Computed values

With PBEsol+DMFT, we obtain for neutral manganese on the gold site (site 3 of 4) in MnAu9Ag2 (P4/mmm) (24-atom host supercell) (remark: not the ground state) a largest local d moment surviving at long times in the paramagnet of 3.943 Bohr magnetons and a highest instantaneous on-site magnetic moment of the d electrons of 4.021 Bohr magnetons.
Calculations on a Cs2VCl4Br2(101) slab (I4/mmm) (11.9 Å thick) with PBEsol+DMFT yield a largest local d moment surviving at long times in the paramagnet of 1.102 Bohr magnetons and a highest instantaneous on-site magnetic moment of the d electrons of 1.698 Bohr magnetons.
Calculations on MoFe2Pt3 (P4/mmm) with PBEsol+DMFT yield a largest local d moment surviving at long times in the paramagnet of 2.563 Bohr magnetons and a highest instantaneous on-site magnetic moment of the d electrons of 2.792 Bohr magnetons.
With PBEsol+DMFT, we obtain for Br substituting for Te (site 1 of 4) in Mo4S3SeTe4 (P3m1) (1 in 12) a largest local d moment surviving at long times in the paramagnet of 0.125 Bohr magnetons and a highest instantaneous on-site magnetic moment of the d electrons of 1.787 Bohr magnetons.